Simulation summary

G0W0@r2SCAN gives barium calcium niobate (Ba3CaNb2O9) (P-3m1) a bandgap calculated with G0W0 of 4.75 eV.
G0W0@r2SCAN gives Er1 O6 Sm3 (R-3) (remark: 4f levels left out) a bandgap calculated with G0W0 of 6.05 eV.